DFT results

unsupported (001) nanosheet comprising 6 cationic layers of orthorhombic Pca21-HfO₂, P along [001], 1×2 supercell, 2 each of OH⁻ on the (+) polar surface and H⁺ on the (−) polar surface, Hf-site doping with 2 Nd plus 1 O vacancy per 52 Å² supercell, Nd in cation layer 1 counted from the (+) surface / LDA on r²SCAN+rVV10 geometries (remark: the same calculation in r2SCAN+rVV10 missed its lab check; the doped film is only metastable with the dopants in the middle) / segregation energy from the film's middle (negative if favorable) -0.542 eV per Nd
scission of SiF₂* into SiF* and F* on the (011) face of IrSi terminated by Si (axes b < a < c) / harmonic transition-state theory on RPBE//rev-vdW-DF2 / log10 of the forward rate constant in s⁻¹ at 200 °C 7.8 / log10 of the forward rate constant in s⁻¹ at 300 °C 8.6 / log10 of the forward rate constant in s⁻¹ at 400 °C 9.2 / log10(k_rev/s⁻¹) at 300 °C, per site at unit coverages 8.3 / log10 of the reactive sticking coefficient at 300 °C 0.0
elementary step SiH₂Br₂* + * → SiHBr₂* + H* on Mo(110) / RPBE//rev-vdW-DF2 (remark: not checked against measurements) / surface reaction energy ΔE, each adsorbate in its own cell 0.00 eV
O in place of one Ti atom 1.3 Å below the Al-terminated γ-TiAl(110) surface, indices of the four-atom cell, O relaxes off the site / rev-vdW-DF2 (remark: this method missed its lab check on pure metals) / substitutional formation energy E_f (μ_O from gaseous H₂O minus H₂, μ_Ti from bulk solid Ti) -0.52 eV / segregation energy ΔE_seg referenced to a like site 4.2 Å beneath the surface (negative values favour this site) -0.54 eV
gaseous GaMe(nBu), name: butyl(methyl)gallium / ωB97X-D3(BJ) / shortest center-to-ligand Ga-C distance 1.996 Å / longest Ga–C distance from the central atom to a ligand 2.002 Å / bond angle ∠(C–Ga–C) 119 deg
aqueous cleavage of the Al-N bond of [Al(OH)3-NH2]⁻ (a cluster model of AlN in an alkali) by F⁻, 3 additional explicit waters, etchant concentration 1 mol/L, via initial coordination of the entering group to the metal / LC-ωPBE-D3(BJ)/SMD//B3LYP-D4 (remark: this method missed its lab check; continuum solvation is poor at so high a charge; the metal has fewer neighbors than in many solids, so may react far more easily than its film; the metal may hold too few waters; ωB97M-V's barriers on metals are below measured ones) / maximum Gibbs energy rise from the reactants or any minimum to a later transition state at 25 °C 42.9 kJ/mol / log10(k_Eyring/s⁻¹) per bond at 25 °C with 1 mol/L etchant 5.3
first transition state in the aqueous cleavage of the Si-F bond of Si(OSiH3)(OH)2-F (a cluster model of fluorinated SiO2) by water, 3 further explicit waters, in pure water, associative path; at this point: Si-O forms / ωB97M-V/SMD//B3LYP-D4 / Si–F(leaving group) Wiberg bond index 0.55 / intrinsic atomic orbital (IAO) charge on the Si center 1.95 e / net atomic charge of the leaving F from IAO population analysis -0.62 e / Wiberg bond order (WBO) of the forming silicon–oxygen bond 0.23
P4mm PbZr₀.₅Ti₀.₅O₃(001) slab between two SrO-terminated SrNbO₃(001) electrodes held at the same potential, 17 cation planes thick, ending in (Zr,Ti)O2, ordered alloy, cubic perovskite SrNbO3 strained to fit the film, abrupt single-domain model, at the interface that the polarization points toward / r²SCAN+rVV10 (remark: not checked against measurements) / out-of-plane separation Δz between the film's outermost cations and the electrode's terminating plane 1.99 Å / out-of-plane buckling of the electrode's atomic layer adjacent to the film 0.06 Å / Bader charge summed over the near half of the electrode, per interface area 1.07 e/nm² / average net Bader charge of the outermost O in the film -1.35 e / maximum protrusion of film oxygen beyond the film's outermost cations -0.04 Å